## Fe$_{6}$CoPd intermetallic (Amm2), using the Fe$_{6}$CoNi cell parameters
SCAN results
net moment: 2.32 μB per atom